## Ba$_{2}$ZnV$_{2}$O$_{8}$ (space group P2$_{1}$/c)
r2SCAN results
a-axis lattice constant: 7.975 Å
lattice parameter b: 16.245 Å
cell length c: 6.172 Å
β: 90.48 °

## Zr3Al (space group Pm-3m)
BEEF-vdW results
enthalpy of formation: -0.3 eV/atom

## Yb2CdS4 (space group Fd-3m)
RPBE results
a-axis lattice constant: 11.353 Å
experiment: a = 11.04 Å (spinel)

## 1T-ZrS$_{2}$
rev-vdW-DF2 results
calculated E$_{g}$^dir: 1.46 eV